First-principles data

SiO₂-La₂O₃ glass (molar ratio 82.4:17.6) by a learned potential => density 3.531 g/cc, atomic density 66.66 atoms/nm³, average cation coordination number 4.871